Computed values

DFT (PBEsol) gives the (110) YScInN3 surface in No. 107 (slab thickness = 7.0 Å) a surface energy of 1.0 J m-2.
RPBE+D3 gives the (010) surface of Bi4S3Te3 in Cm (4.2 Å film) (remark: doubtful: it includes the strain energy of another functional's geometry) a surface energy of 0.3 J m-2.